Q: What does rev-vdW-DF2 give for the reaction SiCl3OH* → SiCl2OH* + Cl* on Si-terminated Mo3Si(110) precovered with 11.8 O per nm² (1.35 nm² cell) (remark: the layer has a lower arrangement that the search missed; the surface itself rearranges)?
A: The Si-Cl bond length in the transition state (breaking bond) is 2.57 Å, the modulus of the imaginary harmonic frequency of the transition structure on a rigid slab is 89 cm-1, the total net Bader charge of the adsorbed species in the TS geometry is -0.21 e and the ZPE correction to E<sub>a</sub>,fwd is -0.03 eV.